DFT results

Crystal & Symmetry & System & Functional & Remark & Result \\
\hline
ZnPbO3 & R32 & - & PBEsol & - & DOS near E$_F$ (about ±0.2 eV) 0.257 states/eV per atom; modulus of rigidity (Hill average) 43.99 GPa; Hill-averaged Young's modulus 119.9 GPa; C$_{11}$ 237.8 GPa; C$_{12}$ 137.4 GPa; C$_{13}$ 98.38 GPa \\
BaCuZn$_2$ & R-3m, No. 166 & - & r2SCAN & - & DOS near E$_F$ (about ±0.2 eV) 0.619 states/eV per atom; average v$_F$ 5.276 10⁵ m/s; relative total energy (Cmcm phase taken as zero) 17.85 meV atom⁻¹ \\
Mg$_2$Zr$_2$Mn & I4/mmm, No. 139 & -1% uniaxial strain along [110] & PBEsol & - & DOS near E$_F$ (about ±0.2 eV) 0.755 states/eV per atom; E(ε) − E(0) 0.045 meV atom⁻¹; longitudinal stress in uniaxial tension (+) or compression (−) -0.154 GPa \\
Fe$_3$B$_2$ & P4/mbm, No. 127 & - & r2SCAN & - & DOS near E$_F$ (about ±0.2 eV) 0.414 states/eV per atom; spin polarization near the Fermi level -24.43 %; largest local spin magnetic moment μ$_{spin}$ 2.580 μB \\
Mn$_3$O & P6$_3$22, No. 182 & - & r2SCAN & not the ground state & DOS near E$_F$ (about ±0.2 eV) 0.564 states/eV per atom; spin polarization near the Fermi level -51.81 %; largest local spin magnetic moment μ$_{spin}$ 3.819 μB \\
Ni$_2$AuAgPb$_4$ & P2/m, No. 10 & on the lattice of Ni2AuAgSn4 & r²SCAN+rVV10 & - & DOS near E$_F$ (about ±0.2 eV) 0.435 states/eV per atom \\
AgAu$_4$Sn & F-43m, No. 216 & - & rMS-RPBEl & - & DOS near E$_F$ (about ±0.2 eV) 0.561 states/eV per atom \\
TiW$_2$Al$_5$ & P4/mmm, No. 123 & +1% uniaxial strain along [110], other dimensions held & optB88-vdW & - & DOS near E$_F$ (about ±0.2 eV) 0.642 states/eV per atom \\